First-principles data

| compound | symmetry | theory | shear modulus μ [GPa] | Young modulus [GPa] |
|---|---|---|---|---|
| CTi2 | Fd-3m, no. 227 | DFT-r2SCAN | 80 | 203 |
| CoRu3 | Pmmn, no. 59 | DFT-r2SCAN | 152 | 387 |
| B6CHf7N2 | Cmmm, no. 65 | DFT-r2SCAN | 188 | 449 |
| half-Heusler AsLiZn | F-43m, no. 216 | r2SCAN+rVV10 | 48 | 115 |
| Cu2La4Pd5 | P2/m, no. 10 | DFT-r2SCAN | 24 | 66 |
| N3Sc2Zr | Immm, no. 71 | DFT-r2SCAN | 176 | 421 |
| CuInSnS4 | Imma | DFT-r2SCAN | 35 | 93 |
| AgGaY | C2/m, no. 12 | DFT-r2SCAN | 43 | 111 |
| In3S2 | R-3m | r2SCAN+rVV10 | 21 | 54 |
| MgN5Ti4 | Immm, no. 71 | DFT-r2SCAN | 201 | 483 |
| Cu2La2Pd3 | Cmcm, no. 63 | DFT-r2SCAN | 19 | 54 |
| Ge3Se2Te | C2/m, no. 12 | r2SCAN+rVV10 | 19 | 47 |
| Co6O24P7 | P2_1/m, no. 11 | r2SCAN+U | 46 | 120 |
| LiMo2O8Tl3 | P6_3mc, no. 186 | DFT-r2SCAN | 9 | 26 |
| Ni3GeS | Pnma | r2SCAN+rVV10 | 37 | 100 |
| ScAl2B6 | Pbam | DFT-r2SCAN | 140 | 339 |